According to PET-OMat-S (machine-learned potential), tetragonal TaRh in P4/mmm has an isotropic shear modulus μ (Hill approximation) of 67.20 GPa, a VRH Young's modulus of 183.4 GPa, an elastic stiffness coefficient c11 of 340.7 GPa, an elastic stiffness coefficient c12 of 141.7 GPa, an elastic stiffness coefficient c13 of 185.4 GPa and an elastic stiffness coefficient c33 of 332.3 GPa.

According to PET-OMat-S (machine-learned potential), tetragonal ZrVCu₂Ge₄ in P4mm has an isotropic shear modulus μ (Hill approximation) of 61.55 GPa, a VRH Young's modulus of 157.8 GPa, an elastic stiffness coefficient c11 of 192.7 GPa, an elastic stiffness coefficient c12 of 103.5 GPa, an elastic stiffness coefficient c13 of 87.29 GPa and an elastic stiffness coefficient c33 of 156.3 GPa.

According to DFT (r2SCAN), tetragonal ordered Mg₀.₅Cd₀.₅S in P4/mmm (at the lattice parameters of MgCdSe₂) has an isotropic shear modulus μ (Hill approximation) of 26.97 GPa, a VRH Young's modulus of 66.82 GPa, an elastic stiffness coefficient c11 of 89.06 GPa, an elastic stiffness coefficient c12 of 6.02 GPa and an elastic stiffness coefficient c13 of 33.08 GPa.

At the SevenNet-0 (machine-learned potential) level, trigonal Nb₆C₅P in P-31m shows an isotropic shear modulus μ (Hill approximation) of 39.73 GPa, a VRH Young's modulus of 112.7 GPa, an elastic stiffness coefficient c11 of 296.7 GPa, an elastic stiffness coefficient c12 of 217.0 GPa, an elastic stiffness coefficient c13 of 170.8 GPa and an elastic stiffness coefficient c33 of 346.6 GPa.

At the PET-MAD-S 1.6 (machine-learned potential) level, hexagonal NaInSbH in P6₃mc shows an isotropic shear modulus μ (Hill approximation) of 15.34 GPa, a VRH Young's modulus of 38.35 GPa, an elastic stiffness coefficient c11 of 61.07 GPa, an elastic stiffness coefficient c12 of 21.06 GPa, an elastic stiffness coefficient c13 of 13.05 GPa and an elastic stiffness coefficient c33 of 30.18 GPa.

According to DFT (PBEsol), tetragonal WPt₅ in P4/mmm (at the lattice parameters of CrPt₅) has an isotropic shear modulus μ (Hill approximation) of 121.0 GPa, a VRH Young's modulus of 327.8 GPa, an elastic stiffness coefficient c11 of 602.8 GPa, an elastic stiffness coefficient c12 of 204.7 GPa, an elastic stiffness coefficient c13 of 312.5 GPa and an elastic stiffness coefficient c33 of 511.9 GPa.

At the SevenNet-l3i5 (machine-learned potential) level, rhombohedral Sc₂SbS in R-3m (at the lattice parameters of Sc₂BiS) shows an isotropic shear modulus μ (Hill approximation) of 26.99 GPa, a VRH Young's modulus of 72.78 GPa, an elastic stiffness coefficient c11 of 111.3 GPa, an elastic stiffness coefficient c12 of 49.21 GPa, an elastic stiffness coefficient c13 of 70.07 GPa and an elastic stiffness coefficient c33 of 128.2 GPa.

At the PET-OMat-S (machine-learned potential) level, NiZnSi6N6 in Fm-3m shows an isotropic shear modulus μ (Hill approximation) of 5.46 GPa, a VRH Young's modulus of 15.63 GPa, an elastic stiffness coefficient c11 of 59.77 GPa, an elastic stiffness coefficient c12 of 27.28 GPa, an elastic stiffness coefficient c44 of 2.07 GPa and a Poisson's ratio νH in the Hill approximation of 0.432.

According to PET-OMat-S (machine-learned potential), Ni3Au2AgIn2 in Amm2 has an isotropic shear modulus μ (Hill approximation) of 34.95 GPa, a VRH Young's modulus of 96.08 GPa, a Poisson's ratio νH in the Hill approximation of 0.374, a longitudinal acoustic velocity (polycrystalline average) of 3.849 km/s, a transverse wave speed cT in a polycrystalline solid of 1.725 km/s and a Debye temperature from elastic wave velocities of 229.7 K.

At the DFT (PBEsol) level, orthorhombic Na₂MgCl₂Br₂ in Cmmm shows an isotropic shear modulus μ (Hill approximation) of 11.13 GPa, a VRH Young's modulus of 27.75 GPa, a Poisson's ratio νH in the Hill approximation of 0.247, a longitudinal acoustic velocity (polycrystalline average) of 3.446 km/s and a transverse wave speed cT in a polycrystalline solid of 1.998 km/s.

At the MACE-MPA-0 (machine-learned potential) level, hexagonal DySH in P-6m2 shows an isotropic shear modulus μ (Hill approximation) of 71.61 GPa, a VRH Young's modulus of 175.1 GPa, an elastic stiffness coefficient c11 of 218.9 GPa, an elastic stiffness coefficient c12 of 75.83 GPa, an elastic stiffness coefficient c13 of 36.41 GPa and an elastic stiffness coefficient c33 of 213.9 GPa.

According to MACE-MPA-0 (machine-learned potential), monoclinic ZrScFe₇ in Cm has an isotropic shear modulus μ (Hill approximation) of 53.06 GPa, a VRH Young's modulus of 141.4 GPa, a Poisson's ratio νH in the Hill approximation of 0.333, a longitudinal acoustic velocity (polycrystalline average) of 5.497 km/s, a transverse wave speed cT in a polycrystalline solid of 2.753 km/s and a Debye temperature from elastic wave velocities of 382.5 K.